DFT results

Calculations on solid Zn2(S2CNEt2)2(Et)2 (molecular crystal, space group P21/c, 2 formula units per primitive cell) with r²SCAN-D4//rev-vdW-DF2 (remark: the same calculation in rev-vdW-DF2 missed its lab check on differences between like compounds; melting and decomposition are ignored; this method overstates metal-organics' vapor pressures, on average over tenfold) yield a log₁₀[p_vap(25 °C)/Pa] of -2.9, a log₁₀[p_vap(100 °C)/Pa] of 1.1, a log₁₀[p_vap(150 °C)/Pa] of 3.0, a log₁₀[p_vap(200 °C)/Pa] of 4.5 and a T_sub at a vapor pressure of 1 Torr of 398 K. Calculations on solid Zn4(OCH2tBu)4(Et)4 (molecular crystal, space group P42/n, 2 formula units per primitive cell) with r²SCAN+rVV10//rev-vdW-DF2 (remark: the same calculation in rev-vdW-DF2 missed its lab check on differences between like compounds; melting and decomposition are ignored; a very soft mode may overstate the entropy and pressure) yield a log₁₀[p_vap(25 °C)/Pa] of -11.9, a log₁₀[p_vap(175 °C)/Pa] of -1.9, a log₁₀[p_vap(225 °C)/Pa] of 0.1, a log₁₀[p_vap(275 °C)/Pa] of 1.7 and a T_sub at a vapor pressure of 1 Torr of 562 K. Calculations on Ti(C7H13BN)Cl3 in the solid state (molecular crystal, space group P21, 2 formula units per primitive cell) with rev-vdW-DF2 (remark: this method missed its lab check on differences between like compounds; melting and decomposition are ignored; this method overstates metal-organics' vapor pressures, on average over tenfold; this functional's sublimation energies depend on the pseudopotentials) yield a log₁₀[p_vap(25 °C)/Pa] of -1.1, a log₁₀[p_vap(50 °C)/Pa] of 0.2, a log₁₀[p_vap(100 °C)/Pa] of 2.3, a log₁₀[p_vap(150 °C)/Pa] of 3.9 and a T_sub at a vapor pressure of 1 Torr of 368 K. Calculations on Pt(acac)2 in the solid state (molecular crystal, space group P-1, 1 formula unit per primitive cell) with PBE0-D4//rev-vdW-DF2 (remark: the same calculation in rev-vdW-DF2 missed its lab check on differences between like compounds; melting and decomposition are ignored; this method overstates metal-organics' vapor pressures, on average over tenfold) yield a log₁₀[p_vap(25 °C)/Pa] of -3.8, a log₁₀[p_vap(125 °C)/Pa] of 1.3, a log₁₀[p_vap(175 °C)/Pa] of 3.0, a log₁₀[p_vap(225 °C)/Pa] of 4.3 and a T_sub at a vapor pressure of 1 Torr of 421 K. With rev-vdW-DF2, we obtain for solid Co(C6H10)(C5H5) (C6H10 has SMILES C=C(C)C(=C)C) (molecular crystal, space group P21/c, 4 formula units per primitive cell) (remark: this method missed its lab check on differences between like compounds; melting and decomposition are ignored; this method overstates metal-organics' vapor pressures, on average over tenfold; a very soft mode may overstate the entropy and pressure; this functional's sublimation energies depend on the pseudopotentials) a log₁₀[p_vap(0 °C)/Pa] of -0.2, a log₁₀[p_vap(25 °C)/Pa] of 1.1, a log₁₀[p_vap(50 °C)/Pa] of 2.2, a log₁₀[p_vap(100 °C)/Pa] of 4.0 and a T_sub at a vapor pressure of 1 Torr of 320 K. With rev-vdW-DF2, we obtain for solid ZnCl2 (framework structure, space group I-42d, 2 formula units per primitive cell) (remark: this method missed its lab check on differences between like compounds; melting and decomposition are ignored; this functional's sublimation energies depend on the pseudopotentials) a log₁₀[p_vap(25 °C)/Pa] of -8.7, a log₁₀[p_vap(250 °C)/Pa] of 0.8, a log₁₀[p_vap(300 °C)/Pa] of 1.9, a log₁₀[p_vap(350 °C)/Pa] of 2.8 and a T_sub at a vapor pressure of 1 Torr of 584 K. Calculations on solid Ru(C6H4F3S)(C5H5) (molecular crystal, space group P-1, 2 formula units per primitive cell) with PBE0-D4//rev-vdW-DF2 (remark: the same calculation in rev-vdW-DF2 missed its lab check on differences between like compounds; melting and decomposition are ignored; this method overstates metal-organics' vapor pressures, on average over tenfold) yield a log₁₀[p_vap(25 °C)/Pa] of 1.8, a log₁₀[p_vap(75 °C)/Pa] of 3.8, a log₁₀[p_vap(125 °C)/Pa] of 5.3 and a T_sub at a vapor pressure of 1 Torr of 305 K. With r²SCAN-D4//rev-vdW-DF2, we obtain for Co(C5H5)2 in the solid state (molecular crystal, space group P21/c, 2 formula units per primitive cell, hypothetical packing copied from the Fe analogue) (remark: the same calculation in rev-vdW-DF2 missed its lab check on differences between like compounds; melting and decomposition are ignored; this method overstates metal-organics' vapor pressures, on average over tenfold; the crystal's vibrations may need more k-points) a log₁₀[p_vap(0 °C)/Pa] of 1.2, a log₁₀[p_vap(25 °C)/Pa] of 2.3, a log₁₀[p_vap(50 °C)/Pa] of 3.2, a log₁₀[p_vap(100 °C)/Pa] of 4.7 and a T_sub at a vapor pressure of 1 Torr of 294 K. With r²SCAN-D4//rev-vdW-DF2, we obtain for solid Ga2(C8H15N2)2(Et)4 (C8H15N2 has SMILES CCC(C)N=C1CCC[N-]1) (molecular crystal, space group P21/c, 2 formula units per primitive cell, hypothetical packing copied from the Al analogue) (remark: the same calculation in rev-vdW-DF2 missed its lab check on differences between like compounds; melting and decomposition are ignored; this method overstates metal-organics' vapor pressures, on average over tenfold) a log₁₀[p_vap(25 °C)/Pa] of -1.7, a log₁₀[p_vap(75 °C)/Pa] of 1.2, a log₁₀[p_vap(125 °C)/Pa] of 3.3, a log₁₀[p_vap(175 °C)/Pa] of 5.0 and a T_sub at a vapor pressure of 1 Torr of 368 K. With PBE0-D4//rev-vdW-DF2, we obtain for solid Al2(C4H7O3)2(Me)4 (C4H7O3 has SMILES COC(=O)C(C)[O-]) (molecular crystal, space group P21/c, 2 formula units per primitive cell, hypothetical packing copied from the Ga analogue) (remark: the same calculation in rev-vdW-DF2 missed its lab check on differences between like compounds; melting and decomposition are ignored; this method overstates metal-organics' vapor pressures, on average over tenfold) a log₁₀[p_vap(25 °C)/Pa] of -2.1, a log₁₀[p_vap(100 °C)/Pa] of 2.2, a log₁₀[p_vap(150 °C)/Pa] of 4.2, a log₁₀[p_vap(200 °C)/Pa] of 5.8 and a T_sub at a vapor pressure of 1 Torr of 372 K. Calculations on solid Gd(iPr-guan)3 (molecular crystal, space group P-1, 2 formula units per primitive cell) with r²SCAN-D4//rev-vdW-DF2 (remark: the same calculation in rev-vdW-DF2 missed its lab check on differences between like compounds; melting and decomposition are ignored; this method overstates metal-organics' vapor pressures, on average over tenfold) yield a log₁₀[p_vap(25 °C)/Pa] of -3.9, a log₁₀[p_vap(150 °C)/Pa] of 2.7, a log₁₀[p_vap(200 °C)/Pa] of 4.4, a log₁₀[p_vap(250 °C)/Pa] of 5.7 and a T_sub at a vapor pressure of 1 Torr of 408 K. Calculations on RhF6 in the solid state (molecular crystal, space group Pnma, 4 formula units per primitive cell, hypothetical packing copied from the Ir analogue) with r²SCAN-D4//rev-vdW-DF2 (remark: the same calculation in rev-vdW-DF2 missed its lab check on differences between like compounds; melting and decomposition are ignored) yield a log₁₀[p_vap(-150 °C)/Pa] of -5.1, a log₁₀[p_vap(-100 °C)/Pa] of 0.2, a log₁₀[p_vap(-50 °C)/Pa] of 3.1, a log₁₀[p_vap(25 °C)/Pa] of 5.5 and a T_sub at a vapor pressure of 1 Torr of 203 K. With PBE0-D4//rev-vdW-DF2, we obtain for solid Hf(NO3)4 (molecular crystal, space group P21/c, 4 formula units per primitive cell, hypothetical packing copied from the Ti analogue) (remark: the same calculation in rev-vdW-DF2 missed its lab check on differences between like compounds; melting and decomposition are ignored) a log₁₀[p_vap(-25 °C)/Pa] of 1.8, a log₁₀[p_vap(25 °C)/Pa] of 4.2, a log₁₀[p_vap(75 °C)/Pa] of 5.9 and a T_sub at a vapor pressure of 1 Torr of 254 K. Calculations on solid C8H18Ge2 (SMILES [CH3][Ge]([CH3])([CH3])[C]#[C][Ge]([CH3])([CH3])[CH3]) (molecular crystal, space group P21/c, 2 formula units per primitive cell, hypothetical packing copied from the Si analogue) with r²SCAN+rVV10//rev-vdW-DF2 (remark: the same calculation in rev-vdW-DF2 missed its lab check on differences between like compounds; melting and decomposition are ignored; a very soft mode may overstate the entropy and pressure) yield a log₁₀[p_vap(-50 °C)/Pa] of -1.4, a log₁₀[p_vap(0 °C)/Pa] of 1.9, a log₁₀[p_vap(25 °C)/Pa] of 3.1, a log₁₀[p_vap(50 °C)/Pa] of 4.1 and a T_sub at a vapor pressure of 1 Torr of 277 K. With r²SCAN+rVV10//rev-vdW-DF2, we obtain for solid Ga(PMe3)ClH2 (molecular crystal, space group P21, 2 formula units per primitive cell) (remark: the same calculation in rev-vdW-DF2 missed its lab check on differences between like compounds; melting and decomposition are ignored) a log₁₀[p_vap(25 °C)/Pa] of -0.6, a log₁₀[p_vap(75 °C)/Pa] of 1.6, a log₁₀[p_vap(125 °C)/Pa] of 3.3 and a T_sub at a vapor pressure of 1 Torr of 362 K. With r²SCAN+rVV10//rev-vdW-DF2, we obtain for solid Sn(Me)3(OH) (chain structure, space group P21, an ordered model of a disordered crystal) (remark: the same calculation in rev-vdW-DF2 missed its lab check on differences between like compounds; melting and decomposition are ignored) a log₁₀[p_vap(0 °C)/Pa] of -2.6, a log₁₀[p_vap(25 °C)/Pa] of -1.0, a log₁₀[p_vap(50 °C)/Pa] of 0.3, a log₁₀[p_vap(100 °C)/Pa] of 2.5 and a T_sub at a vapor pressure of 1 Torr of 364 K. Calculations on BeCl2 in the solid state (chain structure, space group Ibam, 2 formula units per primitive cell) with rev-vdW-DF2 (remark: this method missed its lab check on differences between like compounds; melting and decomposition are ignored; this functional's sublimation energies depend on the pseudopotentials) yield a log₁₀[p_vap(25 °C)/Pa] of -8.2, a log₁₀[p_vap(250 °C)/Pa] of 1.3, a log₁₀[p_vap(300 °C)/Pa] of 2.4, a log₁₀[p_vap(350 °C)/Pa] of 3.3 and a T_sub at a vapor pressure of 1 Torr of 561 K. Calculations on SiBr4 in the solid state (molecular crystal, space group Pa-3, 8 formula units per primitive cell) with rev-vdW-DF2 (remark: this method missed its lab check on differences between like compounds; melting and decomposition are ignored; this functional's sublimation energies depend on the pseudopotentials) yield a log₁₀[p_vap(-50 °C)/Pa] of -0.5, a log₁₀[p_vap(0 °C)/Pa] of 2.1, a log₁₀[p_vap(25 °C)/Pa] of 3.0, a log₁₀[p_vap(50 °C)/Pa] of 3.8 and a T_sub at a vapor pressure of 1 Torr of 274 K. With r²SCAN-D4//rev-vdW-DF2, we obtain for solid Sn(C6H12NS2)2(C4H9)2 (C6H12NS2 has SMILES CCCCN(C)C(=S)[S-], C4H9 has SMILES [CH2-]CCC) (molecular crystal, space group C2/c, 2 formula units per primitive cell) (remark: the same calculation in rev-vdW-DF2 missed its lab check on differences between like compounds; melting and decomposition are ignored; this method overstates metal-organics' vapor pressures, on average over tenfold) a log₁₀[p_vap(25 °C)/Pa] of -8.0, a log₁₀[p_vap(225 °C)/Pa] of 3.5, a log₁₀[p_vap(275 °C)/Pa] of 5.1, a log₁₀[p_vap(325 °C)/Pa] of 6.4 and a T_sub at a vapor pressure of 1 Torr of 460 K. Calculations on solid Co(C9H15O2)3 (C9H15O2 has SMILES CCCCC(C(C)=O)=C(C)[O-]) (molecular crystal, space group P-1, 2 formula units per primitive cell) with r²SCAN-D4//rev-vdW-DF2 (remark: the same calculation in rev-vdW-DF2 missed its lab check on differences between like compounds; melting and decomposition are ignored; this method overstates metal-organics' vapor pressures, on average over tenfold; a very soft mode may overstate the entropy and pressure) yield a log₁₀[p_vap(25 °C)/Pa] of -9.1, a log₁₀[p_vap(200 °C)/Pa] of 2.4, a log₁₀[p_vap(250 °C)/Pa] of 4.2, a log₁₀[p_vap(300 °C)/Pa] of 5.7 and a T_sub at a vapor pressure of 1 Torr of 467 K. With rev-vdW-DF2, we obtain for AsI3 in the solid state (molecular crystal, space group R-3, 2 formula units per primitive cell) (remark: this method missed its lab check on differences between like compounds; melting and decomposition are ignored; the crystal's bond lengths may be wrong, to judge by measurements; the molecule's bonding changes as it leaves the crystal; the crystal's vibrations may need more k-points; this functional's sublimation energies depend on the pseudopotentials) a log₁₀[p_vap(25 °C)/Pa] of -5.1, a log₁₀[p_vap(150 °C)/Pa] of 0.7, a log₁₀[p_vap(200 °C)/Pa] of 2.1, a log₁₀[p_vap(250 °C)/Pa] of 3.3 and a T_sub at a vapor pressure of 1 Torr of 473 K. Calculations on solid W(acac)(OMe)3O (molecular crystal, space group P21/c, 4 formula units per primitive cell) with r²SCAN-D4//rev-vdW-DF2 (remark: the same calculation in rev-vdW-DF2 missed its lab check on differences between like compounds; melting and decomposition are ignored; this method overstates metal-organics' vapor pressures, on average over tenfold) yield a log₁₀[p_vap(25 °C)/Pa] of -2.5, a log₁₀[p_vap(75 °C)/Pa] of 0.4, a log₁₀[p_vap(125 °C)/Pa] of 2.6, a log₁₀[p_vap(175 °C)/Pa] of 4.2 and a T_sub at a vapor pressure of 1 Torr of 387 K. Calculations on solid Ga(C4H10O)Cl3 (C4H10O has SMILES CCOCC) (molecular crystal, space group P21/c, 4 formula units per primitive cell, hypothetical packing copied from the Al analogue) with r²SCAN-D4//rev-vdW-DF2 (remark: the same calculation in rev-vdW-DF2 missed its lab check on differences between like compounds; melting and decomposition are ignored; this method overstates metal-organics' vapor pressures, on average over tenfold) yield a log₁₀[p_vap(25 °C)/Pa] of 1.1, a log₁₀[p_vap(75 °C)/Pa] of 3.2, a log₁₀[p_vap(125 °C)/Pa] of 4.7 and a T_sub at a vapor pressure of 1 Torr of 321 K. Calculations on solid Al2Br6 (molecular crystal, space group P21/c, 2 formula units per primitive cell) with PBE0-D4//rev-vdW-DF2 (remark: the same calculation in rev-vdW-DF2 missed its lab check on differences between like compounds; melting and decomposition are ignored; a very soft mode may overstate the entropy and pressure) yield a log₁₀[p_vap(25 °C)/Pa] of -2.1, a log₁₀[p_vap(50 °C)/Pa] of -0.7, a log₁₀[p_vap(100 °C)/Pa] of 1.4, a log₁₀[p_vap(150 °C)/Pa] of 3.0 and a T_sub at a vapor pressure of 1 Torr of 394 K.